DFT results

Q: What does PBE give for BiAlAg6 (space group Pmm2, no. 25) (-0.75% [010] uniaxial strain)?
A: The computed band-gap energy is 0.00 eV.

Task: estimate the PET-MAD-S 1.6 (machine-learned potential) result for MoZrCN (space group P3m1, no. 156) (+3% [0001] uniaxial strain).
Answer: mean atomic volume 11.8 Å^3/atom